Calculated properties

| crystal | space group | system | method | result |
|---|---|---|---|---|
| BiIn3S4 | Cc | substitutional Zn on the In site | the study of a defect in HSE06 (on r²SCAN+rVV10's structures) | defect's donor level by HSE06, below the conduction-band bottom 0.03 eV; defect's acceptor level by HSE06, above the valence-band top 1.17 eV; defect's deepest level by HSE06, from the nearer band edge 0.03 eV |
| BeSnP2 | I-42d | - | DD-r²SCANH with spin-orbit coupling | computed band gap 1.65 eV |